Simulation summary

Calculations on substitutional Co on the Ga site in α-gallium(III) oxide (R-3c, rhombohedral) with r²SCAN yield an on-site magnetic moment of Co in the -1 charge state, integrated over the PAW sphere of 2.67 Bohr magnetons.